Nb2Co (I4/mcm), -1.5% biaxial strain in the (110) plane | r²SCAN+rVV10 | density of states within about 0.2 eV of the Fermi level: 0.845 states/eV per atom | energy relative to the unstrained cell: 5.233 meV/atom | mean in-plane stress, positive in tension: -3.901 GPa
hafnium titanium germanide (HfTiGe4) (Amm2), -2.4% (001) biaxial strain | HISS+SOC | density of states within about 0.2 eV of the Fermi level: 0.220 states/eV per atom | energy relative to the unstrained cell: 18.50 meV/atom | mean in-plane stress, positive in tension: -7.724 GPa